Nb4Zr [R-3m, #166] by PET-OMAD-S (machine-learned potential) → energy of formation 0.05 eV/atom